Relaxed structures from a DFT study of La on Ru's site in a stack of amorphous Al2O3 between Ru(0001) electrodes

They can include metastable forms and reference structures, such as a clean host or a free molecule. Learned potentials proposed many of the starting structures, and made any amorphous part.

A periodic cell (Al56LaO84Ru74), relaxed in r2SCAN:
215
Lattice="9.7515 0 0 0.3751 9.7442 0 0.039 -0.5959 27.3026" pbc="T T T"
Ru 5.956 0.973 0.026
Ru 2.156 4.928 0.014
Ru 5.527 8.142 0.003
Ru 7.456 0.536 2.046
Ru 0.311 1.172 2.008
Ru 8.181 3.136 2.012
Ru 6.329 5.094 2
Ru 1.812 6.4 2.035
Ru 4.427 7.023 2.027
Ru 7.075 7.693 2.01
Ru 9.698 8.328 2.017
Ru 2.558 8.995 2.002
Ru 5.193 9.626 2.028
Ru 2.94 1.849 2.063
Ru 5.563 2.514 2.052
Ru 1.047 3.779 2.093
Ru 3.694 4.43 2.062
Ru 8.948 5.744 2.055
Ru 2.943 7.488 4.146
Ru 3.304 0.321 4.156
Ru 5.952 0.977 4.159
Ru 8.573 1.617 4.154
Ru 1.446 2.251 4.182
Ru 4.068 2.925 4.158
Ru 6.694 3.576 4.198
Ru 9.306 4.233 4.169
Ru 2.205 4.87 4.189
Ru 4.827 5.517 4.153
Ru 7.444 6.172 4.17
Ru 0.295 6.814 4.183
Ru 5.568 8.108 4.167
Ru 8.199 8.776 4.179
Ru 1.069 9.407 4.176
Ru 4.797 -0.128 6.245
Ru 7.446 0.57 6.334
Ru 0.315 1.16 6.316
Ru 2.929 1.816 6.322
Ru 5.572 2.471 6.282
Ru 8.218 3.123 6.281
Ru 1.065 3.772 6.31
Ru 3.731 4.431 6.316
Ru 6.311 5.085 6.292
Ru 8.924 5.707 6.341
Ru 1.798 6.395 6.285
Ru 4.428 7.013 6.303
Ru 7.054 7.672 6.331
Ru 9.692 8.323 6.321
Ru 2.56 8.987 6.313
Ru 5.863 0.825 8.344
Ru 3.944 2.908 8.344
Ru 2.897 7.44 8.345
Ru 3.322 0.302 8.386
Ru 8.65 1.463 8.439
Ru 1.441 2.233 8.382
Ru 9.473 4.295 8.388
Ru 2.238 4.9 8.374
Ru 4.734 5.61 8.37
Ru 7.481 6.264 8.412
Ru 0.305 6.801 8.401
Ru 5.51 8.077 8.395
Ru 8.243 8.74 8.367
Ru 1.093 9.383 8.361
La 6.714 3.425 9.024
O 4.775 -0.166 9.889
O 8.355 1.452 10.542
Al 2.526 4.047 10.682
Al 7.841 7.371 10.857
O 1.409 2.573 11.061
O 5.972 3.733 11.071
Al 9.427 2.612 11.256
O 8.855 4.319 11.259
O 7.268 8.951 11.376
Al 5.172 -0.02 11.673
Al 7.173 4.689 11.828
O 6.622 6.339 11.76
O 3.695 3.451 11.933
O 1.849 5.125 12.006
Al 7.762 0.643 12.083
O 3.702 0.858 12.236
O 9.098 6.889 12.216
Al 9.918 5.332 12.319
O 6.158 1.329 12.42
Al 2.35 1.904 12.431
Al 5.407 2.947 12.642
O 9.011 2.026 12.879
O 4.958 8.504 12.888
Al 5.668 6.933 13.126
O 1.527 0.456 13.217
O 6.961 3.803 13.281
Al 3.078 4.539 13.314
O 8.905 9.359 13.387
O 4.251 5.968 13.459
Al 3.193 -0.257 13.629
Al 8.747 7.681 13.817
O 2.23 2.931 13.857
O 9.489 4.586 13.896
Al 9.723 0.743 14.074
O 4.714 3.373 14.324
O 7.064 7.239 14.297
Al 8.248 3.279 14.368
O 2.343 5.255 14.813
O 10.035 7.081 14.922
O 3.197 8.217 14.959
O 3.683 0.776 15.132
O 8.622 1.719 15.243
Al 3.295 2.531 15.235
Al 0.643 5.316 15.236
Al 3.611 6.441 15.201
O 0.546 -0.086 15.59
O 7.337 4.036 15.757
O 5.257 5.994 15.822
Al 5.537 4.195 15.857
Al 6.651 7.356 16.049
Al 1.278 7.99 16.122
Al 3.872 9.264 16.35
Al 7.776 0.728 16.533
O 1.884 2.366 16.459
O 7.976 8.684 16.458
O 4.026 3.507 16.631
O 9.747 4.862 16.715
O 2.583 6.822 16.771
Al 0.888 1.035 16.895
O 6.249 1.429 16.857
O 5.309 8.393 16.882
Al 8.104 4.65 17.261
O 7.482 6.412 17.406
O 2.156 -0.153 17.583
O 0.489 8.048 17.736
O 9.102 1.196 17.822
Al 2.722 3.105 17.837
O 6.169 4.024 17.918
Al 8.544 7.718 18.132
Al 5.644 2.31 18.164
Al 2.99 6.289 18.363
O 4.729 6.395 18.625
Al 5.676 7.9 18.552
O 3.931 2.002 18.694
O 2.594 4.657 18.823
O 8.652 3.965 18.888
O 1.273 2.587 19.022
O 7.246 8.618 19.042
Al 1.554 8.785 18.997
Al 9.256 2.292 19.249
Al 5.593 5.024 19.236
O 6.586 1.71 19.642
O 2.546 7.444 19.593
O 4.917 8.924 19.739
O 9.06 6.816 19.778
Al 1.696 3.904 20.154
O 6.766 5.89 20.19
O 10.048 9.176 20.158
Al 6.128 0.036 20.286
Al 3.42 1.466 20.286
Al 8.526 5.166 20.267
O 5.002 3.928 20.416
O 2.238 0.159 20.461
Al 3.596 8.241 20.817
Al 6.265 2.927 20.952
O 9.426 1.834 21.052
Al 8.896 8.085 21.062
O 2.695 2.872 21.169
O 7.787 3.836 21.234
O 0.55 4.774 21.169
O 4.794 0.984 21.323
O 7.269 -0.414 21.585
Al 0.717 0.369 21.556
O 4.883 7.296 21.812
Al 6.304 6.215 21.864
O 7.968 6.783 22.293
O 2.601 8.079 22.317
Al 8.422 2.603 22.372
O 6.5 2.355 22.603
O 9.892 8.792 22.585
Al 2.657 2.709 22.897
O 1.657 1.256 23.011
Al 0.607 4.786 22.954
Al 5.03 0.923 23.076
O 5.97 5.049 23.144
Al 7.951 -0.169 23.339
Al 4.129 7.73 23.407
O 4.216 2.418 23.598
O 9.125 3.75 23.573
O 2.151 4.226 23.585
Al 1.452 7.758 23.633
O 3.795 -0.245 23.747
O 8.674 1.383 23.707
O 0.412 6.332 23.733
Al 5.661 3.434 23.879
O 6.297 0.205 23.974
Al 8.473 6.692 24.004
Al 2.279 0.379 24.44
O 2.97 6.748 24.363
O 5.632 7.408 24.371
O 8.279 8.292 24.67
Al 5.942 5.77 24.882
Al 8.568 2.676 24.996
Al 2.893 5.106 25.023
O 1.511 8.924 24.956
O 6.815 3.023 25.142
O 4.634 4.579 25.094
O 7.666 5.678 25.138
Al 6.546 8.718 25.194
O 2.814 1.331 25.799
Ru 8.268 8.221 27.246
Ru 1.117 8.807 27.185
Ru 3.396 -0.256 27.287
Ru 8.615 1.039 27.278
Ru 1.469 1.706 27.3
Ru 4.064 2.299 27.28
Ru 6.724 2.967 27.25
Ru 9.404 3.609 27.283
Ru 4.823 4.894 27.266
Ru 7.539 5.613 27.258
Ru 0.375 6.172 27.292
Ru 2.993 6.899 27.257

A periodic cell (Al56LaO84Ru74), relaxed in r2SCAN:
215
Lattice="9.7515 0 0 0.3751 9.7442 0 0.039 -0.5959 27.3026" pbc="T T T"
Ru 5.922 0.933 0.002
Ru 7.421 0.486 2.017
Ru 0.273 1.123 1.98
Ru 2.91 1.797 2.031
Ru 5.528 2.469 2.023
Ru 8.147 3.086 1.983
Ru 3.657 4.383 2.032
Ru 6.293 5.046 1.97
Ru 8.914 5.694 2.03
Ru 1.778 6.348 2.003
Ru 4.391 6.973 1.997
Ru 7.041 7.645 1.98
Ru 9.662 8.279 1.989
Ru 2.524 8.947 1.971
Ru 5.156 9.575 1.999
Ru 1.014 3.733 2.062
Ru 3.267 0.265 4.121
Ru 5.907 0.929 4.116
Ru 8.535 1.559 4.117
Ru 1.41 2.2 4.127
Ru 4.03 2.877 4.125
Ru 9.273 4.178 4.138
Ru 4.79 5.464 4.124
Ru 7.403 6.118 4.137
Ru 2.902 7.435 4.115
Ru 5.533 8.056 4.133
Ru 8.16 8.716 4.148
Ru 1.032 9.347 4.144
Ru 6.651 3.523 4.166
Ru 2.166 4.814 4.162
Ru 10.01 6.753 4.16
Ru 5.532 2.404 6.241
Ru 8.174 3.067 6.222
Ru 5.146 9.56 6.207
Ru 7.407 0.501 6.288
Ru 0.265 1.087 6.266
Ru 2.899 1.752 6.267
Ru 1.02 3.721 6.272
Ru 3.699 4.373 6.287
Ru 6.279 5.039 6.257
Ru 8.89 5.641 6.329
Ru 1.764 6.33 6.259
Ru 4.39 6.963 6.263
Ru 7.016 7.608 6.294
Ru 9.658 8.25 6.286
Ru 2.537 8.924 6.268
Ru 3.302 0.239 8.348
Ru 5.85 0.779 8.323
Ru 8.645 1.316 8.345
Ru 1.427 2.137 8.293
Ru 3.877 2.84 8.315
Ru 4.669 5.59 8.343
Ru 2.86 7.387 8.312
Ru 1.059 9.325 8.331
Ru 9.428 4.211 8.375
Ru 2.199 4.845 8.359
Ru 7.445 6.211 8.415
Ru 10.024 6.701 8.373
Ru 5.479 8.027 8.363
Ru 8.236 8.689 8.351
La 6.505 3.476 8.987
O 8.613 2.7 9.752
O 5.165 9.522 9.878
Al 2.62 4.116 10.702
Al 7.959 7.422 10.879
O 1.486 2.669 11.101
O 6.089 3.782 11.149
Al 9.514 2.772 11.208
O 7.337 9.005 11.424
O 9.005 4.454 11.491
Al 5.159 -0.005 11.631
O 6.748 6.387 11.817
Al 7.304 4.728 11.876
O 3.786 3.478 11.965
O 1.971 5.199 12.069
O 3.676 0.821 12.185
O 9.213 7.007 12.329
Al 7.651 0.536 12.41
O 9.015 1.652 12.432
Al 2.398 1.937 12.429
O 6.115 1.353 12.462
Al 0.31 5.459 12.455
Al 5.492 3.025 12.686
O 5.04 8.55 12.932
Al 5.738 6.968 13.145
O 1.566 0.49 13.263
O 7.092 3.799 13.334
Al 3.174 4.567 13.349
O 4.317 6.026 13.503
Al 3.239 -0.225 13.641
O 8.8 9.362 13.7
O 2.292 2.956 13.862
Al 9.758 0.765 14.046
O 9.594 4.658 14.023
Al 8.779 7.656 13.96
O 4.769 3.46 14.36
O 7.093 7.204 14.37
Al 8.278 3.537 14.573
O 2.429 5.261 14.864
O 0.36 7.115 15.018
O 3.22 8.276 14.998
O 3.746 0.823 15.139
O 8.678 1.873 15.092
Al 3.339 2.575 15.248
Al 3.646 6.5 15.23
Al 0.76 5.375 15.37
O 0.519 0.001 15.622
O 7.326 4.201 15.864
Al 5.531 4.274 15.949
O 5.254 6.058 15.903
Al 6.657 7.41 16.099
Al 1.329 8.092 16.178
Al 3.921 9.328 16.372
Al 7.832 0.79 16.455
O 1.919 2.415 16.457
O 7.987 8.743 16.473
O 4.048 3.533 16.664
O 6.325 1.538 16.799
O 9.758 4.883 16.786
O 2.57 6.846 16.789
Al 0.922 1.101 16.925
O 5.331 8.446 16.929
Al 8.118 4.749 17.368
O 7.481 6.491 17.469
O 2.167 -0.129 17.568
O 9.096 1.289 17.766
O 0.499 8.123 17.765
Al 2.743 3.127 17.857
O 6.156 4.058 17.97
Al 5.672 2.324 18.156
Al 8.561 7.796 18.17
Al 2.975 6.308 18.381
O 4.711 6.41 18.647
Al 5.698 7.891 18.592
O 3.95 1.997 18.685
O 2.588 4.67 18.838
O 8.656 4.008 18.94
O 1.266 2.591 19.002
Al 1.566 8.834 19.036
O 7.247 8.663 19.066
Al 9.236 2.321 19.251
Al 5.555 5.039 19.286
O 6.589 1.73 19.641
O 2.527 7.461 19.603
O 4.912 8.931 19.75
O 9.057 6.847 19.789
Al 1.67 3.908 20.156
O 6.746 5.92 20.2
O 10.018 9.22 20.154
Al 6.118 0.057 20.303
Al 3.418 1.47 20.28
Al 8.516 5.209 20.331
O 2.218 0.171 20.429
O 4.972 3.934 20.452
Al 3.592 8.241 20.818
O 9.418 1.865 21.045
Al 6.25 2.941 20.964
Al 8.886 8.108 21.076
O 2.672 2.866 21.155
O 0.537 4.787 21.175
O 4.785 0.994 21.319
O 7.762 3.857 21.253
O 7.248 -0.41 21.602
Al 0.698 0.39 21.562
O 4.857 7.284 21.794
Al 6.287 6.224 21.885
O 7.973 6.762 22.276
O 2.585 8.101 22.303
Al 8.403 2.609 22.376
O 6.492 2.343 22.599
O 9.879 8.794 22.575
Al 2.649 2.704 22.888
O 1.649 1.25 22.99
Al 0.599 4.778 22.962
Al 5.03 0.921 23.079
O 5.957 5.038 23.135
Al 7.939 -0.17 23.354
Al 4.117 7.725 23.393
O 4.207 2.413 23.582
O 9.116 3.745 23.573
O 2.144 4.219 23.571
Al 1.443 7.747 23.618
O 3.789 -0.25 23.728
O 8.675 1.379 23.694
O 0.401 6.328 23.724
Al 5.646 3.434 23.878
O 6.289 0.207 23.988
Al 8.461 6.675 23.998
O 2.959 6.735 24.328
O 5.641 7.395 24.304
Al 2.267 0.365 24.42
O 8.262 8.275 24.654
Al 5.921 5.771 24.889
O 1.497 8.914 24.932
Al 8.559 2.664 24.997
Al 2.881 5.099 25.014
O 6.803 2.999 25.124
O 4.618 4.565 25.069
O 7.65 5.653 25.113
Al 6.522 8.693 25.182
O 2.788 1.324 25.768
Ru 6.691 2.923 27.226
Ru 4.795 4.852 27.241
Ru 7.508 5.569 27.233
Ru 2.962 6.857 27.23
Ru 8.237 8.177 27.22
Ru 1.085 8.767 27.156
Ru 3.364 -0.303 27.257
Ru 8.582 0.99 27.252
Ru 1.437 1.662 27.274
Ru 4.035 2.257 27.253
Ru 9.376 3.57 27.263
Ru 2.16 4.286 27.282
Ru 0.341 6.125 27.262
Ru 5.538 7.499 27.276
